First-principles data

formula & space group & method & theoretical E$_{g}$ (direct) [eV] \\
\hline
rhombohedral C$_{4}$H$_{2}$BN & R3m & HSE & 4.52 \\